{"formula": "polar orthorhombic ZrO2", "case": "(100) surface, 10.5 Å film", "xc": "DFT (PBEsol)", "average nearest-neighbor distance ⟨d_NN⟩ [Å]": 2.029, "slab thickness between the outermost nuclei [Å]": 9.796, "separation of the closest pair of atoms [Å]": 2.019}
{"formula": "Ti4VN5", "sg": "Immm, No. 71", "case": "(001) surface, 14.8 Å film", "xc": "r2SCAN meta-GGA", "average nearest-neighbor distance ⟨d_NN⟩ [Å]": 2.058, "slab thickness between the outermost nuclei [Å]": 13.30, "separation of the closest pair of atoms [Å]": 1.960}
{"formula": "CsZrBr3", "sg": "P63/mmc, No. 194", "case": "(10-10) surface, 20.7 Å film", "xc": "DFT (PBEsol)", "average nearest-neighbor distance ⟨d_NN⟩ [Å]": 2.929, "slab thickness between the outermost nuclei [Å]": 18.58, "separation of the closest pair of atoms [Å]": 2.753}
{"formula": "VWSi4", "sg": "C2/m, No. 12", "case": "(110) surface, 11.7 Å film", "xc": "r2SCAN meta-GGA", "average nearest-neighbor distance ⟨d_NN⟩ [Å]": 2.520, "slab thickness between the outermost nuclei [Å]": 10.56, "separation of the closest pair of atoms [Å]": 2.456}